First-principles data

Q: What does r²SCAN+U shifted to the HSE06 gap give for bismuth iron gallium oxide (Bi2FeGaO6) (Cm)?
A: The long-wavelength limit of the optical refractive index n_∞ is 2.29, the electronic dielectric constant is 5.22, the n at 589 nm is 2.38, the static electronic birefringence is 0.121, the birefringence value (Δn) at λ = 589 nm is 0.140 and the V-number is 17.